When Ba3Ga2O6 (I4/mmm) is calculated with PBEsol, the elastic stiffness c13 is 61.12 GPa, the elastic stiffness c33 is 184.1 GPa, the elastic stiffness c44 is 44.95 GPa, the Poisson's ratio (Voigt–Reuss–Hill average) is 0.306, the longitudinal wave speed cL in a polycrystal is 5.164 km/s and the isotropic aggregate VS is 2.731 km/s.
We ran GAM on IrNaSe2 (P-3m1) and found that its elastic stiffness c13 is 27.90 GPa, its elastic stiffness c33 is 63.16 GPa, its elastic stiffness c44 is 18.96 GPa, its Poisson's ratio (Voigt–Reuss–Hill average) is 0.267, its longitudinal wave speed cL in a polycrystal is 3.571 km/s and its isotropic aggregate VS is 2.013 km/s.